Calculated properties

Task: estimate the DFT (LDA) result for SrMgAl2Si2 in P-3m1.
Answer: average DOS within approximately ±0.4 eV of the Fermi level 0.296 states/eV per atom

Q: What does SCAN+rVV10 give for Zr2TaTe6 in C2/m?
A: The average DOS within approximately ±0.4 eV of the Fermi level is 0.443 states/eV per atom.

Task: estimate the vdW-DF2 result for a neutral Rh vacancy (14-fold site) in CrRh4Ga3 in R-3m (32-atom cell).
Answer: average DOS within approximately ±0.4 eV of the Fermi level 0.570 states/eV per atom, spin polarization around the Fermi energy 42.44 %, net spin magnetic moment per cell 12.72 μ_B and largest local spin magnetic moment μ_spin 3.040 μ_B

Task: estimate the DFT-PBEsol result for a neutral In vacancy (site 5 of 5) in In5AlAs2Sb4 in Pmm2 (24-atom cell).
Answer: average DOS within approximately ±0.4 eV of the Fermi level 0.405 states/eV per atom

Q: What does DFT (LDA) give for a neutral Si vacancy (site 2 of 5) in Si5C in P-3m1 (36-atom cell)?
A: The average DOS within approximately ±0.4 eV of the Fermi level is 0.172 states/eV per atom.

Task: estimate the DFT-PBEsol result for a neutral Nb antisite on the Pt site in NbMo4Pt2Cu in P-4m2 (32-atom cell).
Answer: average DOS within approximately ±0.4 eV of the Fermi level 0.751 states/eV per atom

Task: estimate the DFT-HSE06 result for a Cr-for-Ge substitution in Hf3Ge2 in P4/mbm (1 in 12).
Answer: average DOS within approximately ±0.4 eV of the Fermi level 0.470 states/eV per atom

Q: What does DFT-HSE06 give for Pb substituting for In (site 2 of 3) in LaCu6In6 in C2/m (1 in 12)?
A: The average DOS within approximately ±0.4 eV of the Fermi level is 0.239 states/eV per atom.